Computed values

* orthorhombic Ca₃Ag₉In₂ in Immm: r²SCAN Ag 4d orbital occupancy per atom 9.9, silver 4d band centre (filled states only, Fermi level at zero) -4.93 eV, In 5s orbital occupancy per atom 1.5, indium 5s band centre (filled states only, Fermi level at zero) -5.56 eV, In 5p orbital occupancy per atom 2.8, indium 5p band centre (filled states only, Fermi level at zero) -2.62 eV
* C12H20Cl2ORuS in P-1: r2SCAN+rVV10 Ru 4d orbital occupancy per atom 6.8, VBM-referenced center of mass of the occupied Ru 4d partial DOS -1.82 eV, H 1s orbital occupancy per atom 0.7, VBM-referenced center of mass of the occupied H 1s partial DOS -5.69 eV, C 2p orbital occupancy per atom 3.0, VBM-referenced center of mass of the occupied C 2p partial DOS -5.44 eV
* Cr5SnS8 in Cm: r²SCAN Cr 3d orbital occupancy per atom 4.7, chromium 3d band centre (filled states only, Fermi level at zero) -3.16 eV, Sn 5s orbital occupancy per atom 1.9, tin 5s band centre (filled states only, Fermi level at zero) -6.72 eV, Sn 5p orbital occupancy per atom 1.6, S 3p orbital occupancy per atom 4.7
* Gd2Pd3PtSn2 in P3m1: r²SCAN spontaneous magnetization 1.03 T, spin polarization at the Fermi level -5 %
* tetragonal TiV₂Ir₉ in P4/mmm: r²SCAN ΔH_f -0.63 eV/atom
* monoclinic CsNaLiAs in P2₁/m: r2SCAN+rVV10 b-axis hole mass m_h,b 0.32 m_e, effective mass of holes in the a direction 2.6 m_e, effective mass of holes along c* 48 m_e
* monoclinic K₂NaTlO₃ in P2₁/c: HSE06 theoretical smallest direct band-gap energy E_g,dir 2.66 eV, theoretical energy gap including spin-orbit interaction 2.67 eV, theoretical spin-orbit-corrected direct band-gap energy 2.67 eV
* Ca3AtO6 in R-3: r²SCAN nearest-neighbour At–O distance 2.09 angstrom, nearest-neighbour Ca–O distance 2.30 angstrom
* YNi2RuB in P4/mmm: r²SCAN ΔH_f -0.45 eV/atom
* orthorhombic Nb₆MoIr in Amm2, Ir-193 Mossbauer data: r²SCAN Ir Mössbauer shift δ (w.r.t. Ir metal) 1.50 mm/s
* Y4AuInO in Cmcm: r²SCAN principal EFG component V_zz at the In site 2.12 ×10²¹ V/m², quadrupole asymmetry parameter for indium 0.59, In quadrupolar coupling constant C_Q (absolute value) 39.6 MHz, position of the highest-frequency peak in the indium NQR spectrum 6.41 MHz, principal EFG component V_zz at the O site 2.62 ×10²¹ V/m², quadrupole asymmetry parameter for oxygen 0.08
* Sc2SnO in Pnma: r²SCAN density of electronic states at ε_F 0.42 per eV per atom
* C2H2CdClN3 in C2/c: r2SCAN+rVV10 ΔH_f -0.20 eV/atom
* IrS2 in Pnma: r²SCAN m_e* along b 1.2 m_e, effective mass of electrons along the crystallographic a axis 1.3 m_e, conduction-band effective mass along c 2.0 m_e
* rhombohedral KOsBr₆ in R3̄m: r2SCAN+rVV10 ΔH_f -0.66 eV/atom
* FrPd2Cl8 in P2/m: r2SCAN+rVV10 Fermi-level DOS including spin-orbit effects 0.11 per eV per atom
* rhombohedral Fr₃Rb₂AuSb₂ in R3̄m: r2SCAN+rVV10 shifted to the HSE06 gap static refractive index n(0) 2.69, ε_inf 7.24, index of refraction at 589 nm 3.83, static electronic birefringence 0.439, refractive-index anisotropy at 589 nm 1.670, direct optical absorption onset E_onset at 1 μm⁻¹ 1.82 eV
* monoclinic La₆Si₂PBr₃ in C2/m: r2SCAN+rVV10 lanthanum 5d density of states at the Fermi energy per eV per lanthanum atom 0.74, lanthanum 4f density of states at the Fermi energy per eV per lanthanum atom 0.092, silicon 3p density of states at the Fermi energy per eV per silicon atom 0.093, phosphorus 3p density of states at the Fermi energy per eV per phosphorus atom 0.037, bromine 4p density of states at the Fermi energy per eV per bromine atom 0.044
* tetragonal Zn₅TeSe₄ in I4̄m2: r²SCAN in-plane (ab) hole effective mass 0.45 m_e, m*_h,∥c 1.9 m_e
* GaIrS in Pmn21: r²SCAN elastic stiffness constant C44 119 GPa, elastic stiffness constant C55 59.8 GPa, elastic stiffness constant C66 96.0 GPa
* hexagonal BaSrPt₄Sn₂ in P6̄m2: r²SCAN Ba 5p orbital occupancy per atom 6.0, barium 5p band centre (filled states only, Fermi level at zero) -13.63 eV, Pt 5d orbital occupancy per atom 9.2, platinum 5d band centre (filled states only, Fermi level at zero) -3.08 eV, Sn 5s orbital occupancy per atom 1.5, tin 5s band centre (filled states only, Fermi level at zero) -8.16 eV
* BaSr7Cu3Co5O24 in Cm: HSE06 magnitude of the largest Co magnetic moment within atomic spheres 2.55 μ_B, magnitude of the largest Cu magnetic moment within atomic spheres 0.70 μ_B, magnitude of the largest O magnetic moment within atomic spheres 0.14 μ_B
* orthorhombic BaRuSi in Cmcm: r2SCAN+rVV10 spontaneous magnetization 0.020 T, spin polarization at the Fermi level 9 %
* SrLaAuS3 in P21/m: r2SCAN+rVV10 formation energy relative to the convex hull 120 meV/atom, cohesion energy 5.00 eV/atom, mass density 5.77 g/cm³, formation energy with SOC -1.798 eV/atom
* monoclinic C₃HClS₃ in P2₁/c: r2SCAN+rVV10 ΔH_f 0.14 eV/atom
* orthorhombic CrHPO₃·2H₂O in P2₁2₁2₁: r2SCAN+U Cr 3d orbital occupancy per atom 4.4, VBM-referenced center of mass of the occupied Cr 3d partial DOS -1.38 eV, H 1s orbital occupancy per atom 0.5, VBM-referenced center of mass of the occupied H 1s partial DOS -8.06 eV, P 3p orbital occupancy per atom 1.5, VBM-referenced center of mass of the occupied P 3p partial DOS -7.58 eV
* cubic Fr₂NaCmI₆ in Fm3̄m: r2SCAN+rVV10 Cm–I nearest-neighbor distance 3.05 angstrom, nearest-neighbour Na–I distance 3.07 angstrom, nearest-neighbour Fr–I distance 4.32 angstrom
* tetragonal B₂AsP in P4̄m2: r²SCAN average partial charge on boron by Bader partitioning 0.40 e, average partial charge on arsenic by Bader partitioning -0.23 e, average partial charge on phosphorus by Bader partitioning -0.56 e
* rhombohedral NaHCl₂ in R3̄m: r²SCAN principal EFG component V_zz at the Na site 0.171 ×10²¹ V/m², quadrupole asymmetry parameter for sodium 0.00, Na quadrupolar coupling constant C_Q (absolute value) 0.431 MHz, position of the highest-frequency peak in the sodium NQR spectrum 0.215 MHz, principal EFG component V_zz at the H site 0.59 ×10²¹ V/m², quadrupole asymmetry parameter for hydrogen 0.00
* triclinic Rb₄OsN₃ in P1̄: HSE06 magnitude of the largest N magnetic moment within atomic spheres 0.24 μ_B, magnitude of the largest Os magnetic moment within atomic spheres 0.24 μ_B
* tetragonal LaPtSi in I4₁md: r²SCAN average partial charge on lanthanum by Bader partitioning 1.64 e, average partial charge on platinum by Bader partitioning -1.66 e, average partial charge on silicon by Bader partitioning 0.02 e
* triclinic CdCrO₃ in P1̄: r2SCAN+U hole band mass in a direction inclined at 17° to [100] 1.1 m_e, hole mass m_h at 14° off the b-axis 2.2 m_e, hole eff. mass (8° from ab-plane normal) 6.5 m_e